DFT results

Task: estimate the r2SCAN meta-GGA result for AcPd2Tl [Pmma, no. 51].
Answer: magnetization M 0.00 μB/atom

Q: What does r²SCAN+rVV10 give for Au4InSb3 [Cmmm, no. 65]?
A: The magnetization M is 0.00 μB/atom.